Computed values

1. Nb2Rh2InSb (niobium rhodium indium antimonide) (I-42d): r2SCAN highest polar longitudinal frequency 261 cm-1
2. Ba3CrO6 (barium chromium oxide) (Cmc21): r2SCAN highest polar longitudinal frequency 931 cm-1
3. LaMg2VN4 (lanthanum magnesium vanadium nitride) (Pmn21): r2SCAN highest polar longitudinal frequency 849 cm-1
4. B4 magnesium sulfide: r2SCAN highest polar longitudinal frequency 436 cm-1 [experimental value: MgS (NaCl type, Fm-3m): zone-centre LO phonon = 430 cm⁻¹]